First-principles data

Calculations on B2 MnPd (space group Pm-3m) (+2.4% biaxial strain in the (001) plane) with r²SCAN (remark: not the ground state) yield a total magnetic moment per atom of 2.27 μB per atom.

Calculations on SbGa4PAs4 (space group R3m, No. 160) with r²SCAN yield a crystal density of 5.007 g/cm³, an average nearest-neighbour interatomic distance of 2.459 Å, a cell parameter a of 3.956 Å, a lattice constant c of 53.69 Å and an average Sb-site bond length (4 nearest neighbors) of 2.862 Å.

With PET-OMat-S (machine-learned potential), we obtain for In3Al2N3Sb2 (space group Imm2) (remark: without LO-TO splitting) a highest phonon wavenumber at q = 0 (without LO–TO splitting) of 521 cm⁻¹.

With GGA-PBEsol, we obtain for BeSnPSb (space group Cc) (on the lattice of BeSnPAs) a calculated E_gap of 0.00 eV.

With GGA-PBEsol, we obtain for Cs2MoI3Br3 (space group P-3m1, No. 164) (+2% (0001) biaxial strain, out-of-plane dimension fixed) a total magnetic moment per atom of 0.22 μB per atom.

With r²SCAN, we obtain for Ti9Hg3CN2 (space group P-3m1, No. 164) a volume of 14.6 A^3/atom.

Calculations on Mo3W3Sn2 (space group R-3) with GGA-PBEsol yield a stiffness matrix element C33 of 371.7 GPa, a stiffness matrix element C44 of 134.4 GPa, a Poisson's ratio from the Hill-averaged bulk and shear moduli of 0.298, an aggregate compressional wave velocity V_P of 5.414 km s⁻¹, a shear sound speed (polycrystalline) of 2.902 km s⁻¹ and a Debye characteristic temperature from elastic data of 380.1 K.

With PET-OMat-S (machine-learned potential), we obtain for Ir3Ni3Ge2Si2 (space group Cm, No. 8) a formation energy of -0.30 eV atom⁻¹.